Formula & Space group & Theory & Remark & Calculated least direct gap [eV] \\
\hline
Tm$_2$O$_2$Se & P$\bar{3}$m1, trigonal & DFT-HSE06 & 4f levels left out & 3.18 \\